CCSD(T)//ωB97X-D3(BJ) gives gaseous RuS2 (name: ruthenium disulfide) (remark: not checked against measurements; a large triples correction; a ground state's spin is unsure) an adiabatic IP (cation undergoes rearrangement) of 8.19 eV.